We ran RPBE on rescaled PBEsol geometries on a freestanding [100]-oriented nanowire, 1.74 nm in diameter, of AlCo in Pm-3m (modeled as a periodic Al30Co30 cell of 60 atoms) (remark: not checked against measurements) and found that its energy per atom relative to the bulk crystal at 0 K is 0.372 eV atom⁻¹ and its excess energy normalized by the nominal surface area at 0 K is 2.23 J/m². When a Ga atom (bonded to 6 O; 3.69 Å from the defect) at interstitial H (charge +1; as a hydroxyl; nearest metals Ga at 2.3 Å, Zn at 2.5 Å, Ga at 2.5 Å, Ga at 2.5 Å and Zn at 2.8 Å) in In-Ga-Zn oxide (amorphous, 1:4:1 metal atomic ratio) is calculated with r2SCAN (remark: such values missed their lab check; a learned potential made the glass), the nuclear quadrupole coupling constant C_Q of ⁷¹Ga is 11.4 MHz and the asymmetry parameter η of the electric field gradient tensor is 0.72. We ran PBEsol on the band of the symmetric Ge-H stretch of GeH3 bonded to Si (2 modes per cell) at the reacting site after the step Ge2H6(g) → GeH3* + GeH3* (at the two atoms of one dimer (bare Si and bare Si)) on otherwise H-terminated Si0.25Ge0.75(001)-(2×1) (2.5 nm² per periodic cell) (remark: not checked against measurements; the product may have lower forms; rough, from few k-points) and found that its in-plane IR intensity per cell (x + y) is 130 km/mol. We ran r²SCAN+rVV10//rev-vdW-DF2 on the reaction cyclo[C(O)CH2CHCHCHCH2CH2CH]* + O* → cyclo[C(O)CH2CHCHCHCHCH2CH]* + OH* on Cu(111) (remark: the same calculation in rev-vdW-DF2 missed its lab check) and found that its E_act vs. separately adsorbed reactants is 0.61 eV. We ran r2SCAN on an O atom (bonded to 3 In and 1 Ga; 3.51 Å from the defect) at interstitial H (charge +1; as a hydroxyl; nearest metals In at 2.6 Å, Zn at 2.6 Å, In at 2.7 Å, In at 2.8 Å and Ga at 3.2 Å) in In-Ga-Zn oxide (amorphous, 4:1:1 metal atomic ratio) (remark: such values missed their lab check; a learned potential made the glass) and found that its C_Q (e²qQ/h) of ¹⁷O is -2.82 MHz and its asymmetry parameter η of the electric field gradient tensor is 0.84. We ran ωB97M-V//r²SCAN+rVV10 on the reaction O-H* + HfCp(NMe2)3 → O-Hf(C5H5)(NMe2)2* + HNMe2 (HfCp(NMe2)3 = (cyclopentadienyl)tris(dimethylamido)hafnium) at a full inhibitor layer of butanethiol (bound by BuSH + OH* → C4H9S* + H2O; 3.3 per nm²), less one molecule per cell, on amorphous HfO2 with 6.7 OH per nm² (1.19 nm² cell) (remark: not checked against measurements; an unconfirmed saddle; one patch of a glass that a learned potential made) and found that its apparent barrier (transition state vs. separated reactants) is -0.75 eV, its E_TS − E_IS, with the adsorbed state as initial state (IS) is 0.15 eV and its TS energy on the inhibited surface relative to that on the uninhibited surface, each at its best site is 1.06 eV. When gaseous MoCp2(OH) (name: bis(cyclopentadienyl)(hydroxo)molybdenum) is calculated with ωB97M-V//ωB97X-D3(BJ), the ΔE_relax (cation, neutral geometry → cation geometry) is -0.20 eV. We ran r²SCAN+rVV10 on wurtzite AlN with Sc on 33.3% of the cation sites ((0001) film at +1% biaxial strain, one quasi-random Al32Sc16N48 cell) (remark: this method missed its lab check) and found that its electronic dielectric constant in the basal plane is 4.99 and its ε_zz^∞ (z ∥ c) is 5.25. We ran rev-vdW-DF2 on r²SCAN+rVV10 geometries on one Pt atom on free-standing graphene with a divacancy whose 4 rim atoms are replaced by O (remark: the same calculation in r2SCAN+rVV10 missed its lab check) and found that its E_ads at the most favorable site, referenced to the isolated atom, positive for binding is 2.80 eV, its energy of the transition state for crossing the sheet, with the free atom as zero is -0.38 eV, its energy of the most strongly bound site measured from the adatom state on the pristine sheet is -0.94 eV and its energy relative to an adatom on the pristine sheet at the transition state for passing through is 1.48 eV. When polar orthorhombic (Pca21) Hf0.5Zr0.5O2 with Pb on 6.25% of the cation sites and compensating vacancies on 3.12% of the O sites (no applied stress, one SQS realization with cell contents Hf15Zr15Pb2O62) is calculated with r²SCAN+rVV10, the cell volume divided by the number of cation sites is 33.86 Å³ and the mean polar off-site displacement of the anion sublattice from fluorite is 0.283 angstrom. We ran r²SCAN+rVV10 with HSE06 band edges on Zn_i in monoclinic As2Te3 (remark: a lower state may be missing; such peaks were too low in GaN; this method missed its lab check on levels) and found that its free-to-bound emission peak (radiative electron capture, initial q = +1) is 0.29 eV. We ran rev-vdW-DF2//PBE0-D3(BJ) on the gas-phase reaction Al(CH3CH(CH2)CH3)2(EtCp) → AlH(CH3CH(CH2)CH3)(EtCp) + CH3C(CH2)CH3 (remark: the same calculation in ωB97M-V missed its lab check on main-group barriers) and found that its Eyring activation enthalpy at 298 K (single step) is 110.0 kJ mol⁻¹.